Calculated properties

Task: estimate the r2SCAN+U result for monoclinic La1 O12 Ti7 (Cc).
Answer: net moment 0.00 μB per atom

Task: estimate the r2SCAN+rVV10 result for tetragonal La1 Lu1 Te3 (P4/mmm).
Answer: energy of formation -1.59 eV per atom

Task: estimate the DFT (r2SCAN) result for Pd4In3Ge (Im-3m).
Answer: density 10.25 g/cm³, energy above competing phases 106 meV/atom, cohesive energy 3.87 eV/atom and states at Fermi level 0.32 per eV per atom

Q: What does r2SCAN+rVV10 give for tetragonal Au2CmBr5 (I41/amd)?
A: The energy of formation is -0.80 eV per atom.

Task: estimate the DFT (r2SCAN) result for triclinic Mg2 O7 Ta2 (P-1) (no spin).
Answer: density 6.99 g/cm³ and cohesive energy 6.63 eV/atom

Task: estimate the r2SCAN+rVV10 result for orthorhombic Bi1 Rh3 S6 (Pca21).
Answer: net moment 0.00 μB per atom

Task: estimate the DFT (r2SCAN) result for monoclinic As4 La2 Sr3 (P21/m).
Answer: volume 31.1 Å³ per atom

Q: What does DFT (r2SCAN) give for Mn3NiSi4 (P21)?
A: The largest atomic moment is 2.11 μB, the magnetisation is 0.00 T, the size of the spin polarisation at Fermi level is 0.00 % and the lead of parallel spins over the best other order is -10.8 meV per magnetic atom.

Task: estimate the DFT (r2SCAN) result for rhombohedral Li6 Si1 Ti1 (R-3m) (remark: the magnetic order is undecided).
Answer: largest atomic moment 0.61 μB, magnetisation 0.07 T, size of the spin polarisation at Fermi level 17 % and lead of parallel spins over the best other order 2 meV per magnetic atom

Q: What does r2SCAN+U give for monoclinic O3 W1 Zn1 (C2/c)?
A: The energy of formation is -1.79 eV per atom.

Q: What does DFT (r2SCAN) give for triclinic Ga1 Mo3 O6 (P1) (remark: the magnetic order is undecided)?
A: The net moment is 0.00 μB per atom.

Task: estimate the DFT (r2SCAN) result for monoclinic Al1 In1 N4 Zn3 (Pc).
Answer: density 5.99 g/cm³, energy above competing phases 27 meV/atom, cohesive energy 3.66 eV/atom and states at Fermi level 0.00 per eV per atom

Task: estimate the DFT (r2SCAN) result for orthorhombic Co4 Si3 (Cmcm).
Answer: density 6.42 g/cm³, energy above competing phases 180 meV/atom, cohesive energy 4.93 eV/atom and states at Fermi level 0.36 per eV per atom

Task: estimate the DFT (r2SCAN) result for tetragonal silver indium sulfide (I41/amd).
Answer: density 5.92 g/cm³, energy above competing phases 82 meV/atom, cohesive energy 3.29 eV/atom and states at Fermi level 0.17 per eV per atom
When AgInS2 (chalcopyrite, I-42d) is measured, the density is 5 g/cm³ (low-temperature form).

Q: What does r2SCAN+DMFT at 600 K with a fixed double counting give for Ti2Mn3Ga (P63/mmc) (double counting: fixed, bands: r2scan, kelvin: 600)?
A: The magnetic ions' share of the states at the poorer edge of the gap by DMFT, taken as 0 if there is no gap or a wide band sets it is 0.00 %.

Q: What does DFT (r2SCAN) give for cubic Gd2 Nb2 O7 (Fd-3m)?
A: The shear modulus is 87 GPa and the Young's modulus is 227 GPa.